First-principles data

Calculations on Ga1 Ge2 Ni6 Sb1 in P3m1, trigonal with RPBE (remark: +0.93 eV on another face) yield a RPBE adsorption energy difference E_ads(H) − E_ads(Cl) of 0.32 eV.
With hybrid DFT (HSE06), we obtain for Ba1 Ga2 S1 Se3 in Ama2, orthorhombic a calculated bandgap energy of 3.00 eV.
With hybrid DFT (HSE06), we obtain for Mg3Ga2SnO8 in P2/m a net spin moment of 0.00 μ_B/atom.
With DFT (r2SCAN), we obtain for H2 K7 La5 O10 in P-3m1, trigonal a bulk elastic modulus of 58 GPa.
Calculations on the (111) surface plane of N1 Ni2 W3 in P4132, cubic (treated as non-magnetic) with DFT (r2SCAN) yield a γ_surf of 3.09 J/m².
With DFT (r2SCAN), we obtain for Be3 Co2 Ni1 in P-3m1, trigonal a ρ of 6.61 g cm⁻³, a formation energy with respect to competing phases of -2 meV atom⁻¹, an atomization energy per atom of 4.55 eV per atom and a DOS at EF of 0.40 per eV per atom.
Calculations on the (213) surface of AgCu2PSe4 in I-4 with r2SCAN+rVV10 (remark: may be polar) yield a γ_surf of 0.48 J/m².
With DFT (r2SCAN), we obtain for B5 Dy1 Mg1 O10 in P21/c, monoclinic a mean atomic volume of 8.8 Å³/atom.